Simulation summary

According to PBEsol, a (100) film of YbCu2Si2 (~8 Å thick) has an a of 3.924 Å, a b of 9.847 Å, a mean nearest-neighbor separation of 2.450 Å and a thickness t measured between outermost atomic centres of 6.189 Å.

According to PET-OMAD-S (machine-learned potential), neutral antisite strontium on the bismuth sublattice (Sr(Bi)) (4-fold site) in SrPd2Bi2 (space group P-1) (relative to the pure elements, supercell of 30 atoms) has a ΔEf of -0.09 eV.

According to HSE06, a neutral vacancy on the vanadium sublattice (v(V)) (site 4 of 5) in V11Fe (space group C2/m) (24-atom supercell) has a N(E) within ~0.4 eV of EF of 1.021 states/eV per atom.

According to r2SCAN, the (100) surface of NaBGeO4 (space group I-4) (4.8 Å film) has an E_vac − E_VBM of 6.03 eV.